formula, system, method, remark, result
acid ionization of [MoO2(O2)(H2O)2] to [MoO2(O2)(OH)]⁻ and H⁺ with loss of H2O in aqueous solution, "ligand, in any protonation state: peroxide", ωB97M-V/SMD//B3LYP-D4 with no outer waters and a literature proton hydration energy, this method missed its lab check; the method's mean absolute error on like measurements is 4.1 log units, pKa at 25 °C -6.0; standard Gibbs energy of reaction at 25 °C -34.4 kJ/mol
C4H6O5(aq) ⇌ H⁺(aq) + C4H5O5⁻(aq), "ligand, in any protonation state: L-malate", ωB97M-V/C-PCM//B3LYP-D4 with no outer waters and a literature proton hydration energy, the same calculation in ωB97M-V/SMD missed its lab check, pKa at 25 °C 0.7
the aqueous equilibrium [Si(C2H3O2)(OH)3] + H2O ⇌ [Si(C2H3O2)(OH)4]⁻ + H⁺, "ligand, in any protonation state: acetate", r2SCAN-D4/SMD//B3LYP-D4 with 12 explicit outer waters, the same calculation in ωB97M-V/SMD missed its lab check; the method's mean absolute error on like measurements is 2.6 log units, pKa at 25 °C 6.8
acid dissociation [Bi(H2O2)(OH)(H2O)4]²⁺ ⇌ [Bi(HO2)(OH)(H2O)3]⁺ + H2O + H⁺ in water, "ligand, in any protonation state: peroxide", r2SCAN-D4/SMD//B3LYP-D4 with no outer waters and a literature proton hydration energy, the same calculation in ωB97M-V/SMD missed its lab check; the method's mean absolute error on like measurements is 4.0 log units, pKa at 25 °C -1.8
ionization of the monoanion [Cu(C2O4)(H2O)]⁻ to the dianion [Cu(C2O4)(OH)]²⁻ and H⁺ in aqueous media, "ligand, in any protonation state: oxalate", ωB97M-V/SMD//B3LYP-D4 with 12 explicit outer waters, this method missed its lab check; the method's mean absolute error on like measurements is 1.6 log units, pKa at 25 °C 10.6; standard Gibbs energy of reaction at 25 °C 60.6 kJ/mol
[WO2(C4H4O6)(OH)]⁻ + H2O = [WO2(C4H3O6)(OH)(H2O)]²⁻ + H⁺ (aqueous), "ligand, in any protonation state: L-tartrate", ωB97M-V/SMD//B3LYP-D4 with 12 explicit outer waters plus a DLPNO-CCSD(T) correction found without them, the same calculation in ωB97M-V/SMD missed its lab check; the method's mean absolute error on like measurements is 1.9 log units, pKa at 25 °C 4.4
[MoO(OH)4]⁻ + H2O = [MoO(OH)5]²⁻ + H⁺ (aqueous), -, ωB97M-V/C-PCM//B3LYP-D4 with no outer waters and a literature proton hydration energy, the same calculation in ωB97M-V/SMD missed its lab check, pKa at 25 °C 26.7
the aqueous equilibrium [PbCl2(H2O)] ⇌ [PbCl2(OH)]⁻ + H⁺, -, r2SCAN-D4/SMD//B3LYP-D4 with no outer waters and a literature proton hydration energy, the same calculation in ωB97M-V/SMD missed its lab check; the method's mean absolute error on like measurements is 4.0 log units, pKa at 25 °C 9.2
acid–base equilibrium C6H5O2⁻ ⇌ H⁺ + C6H4O2²⁻ in aqueous medium, "ligand, in any protonation state: catecholate", LC-ωPBE-D3(BJ)/SMD//B3LYP-D4 with no outer waters and a literature proton hydration energy, the same calculation in ωB97M-V/SMD missed its lab check; the method's mean absolute error on like measurements is 3.8 log units, pKa at 25 °C 24.5
aqueous equilibrium C6H5O7³⁻ ⇌ C6H4O7⁴⁻ + H⁺, "ligand, in any protonation state: citrate", ωB97M-V/C-PCM//B3LYP-D4 with no outer waters and a literature proton hydration energy, the same calculation in ωB97M-V/SMD missed its lab check, pKa at 25 °C 37.6
ionization of the monoanion [VF5(OH)]⁻ to the dianion [VOF5]²⁻ and H⁺ in aqueous media, -, PBE0-D3(BJ)/SMD//B3LYP-D4 with no outer waters and a literature proton hydration energy, the same calculation in ωB97M-V/SMD missed its lab check; the method's mean absolute error on like measurements is 4.1 log units, pKa at 25 °C -6.3
[Ge(OH)5]⁻ + H2O = [Ge(OH)6]²⁻ + H⁺ (aqueous), -, ωB97M-V/SMD//B3LYP-D4 with 12 explicit outer waters, this method missed its lab check; the method's mean absolute error on like measurements is 1.6 log units, pKa at 25 °C 10.9; standard Gibbs energy of reaction at 25 °C 62.4 kJ/mol